gallium oxide (Ga2O3) (C2/m, #12), β-gallia-type structure, axes b < c < a, β = 104°, in biaxial tension in (010), equal strains in the plane, free along its normal by r2SCAN (remark: past the first instability in r2SCAN) => distance between the Ga-O neighbours that the load stretches most (at 14% biaxial strain) 3.105 Å, distance between the Ga-O neighbours that the load stretches most (at 16% biaxial strain) 3.267 Å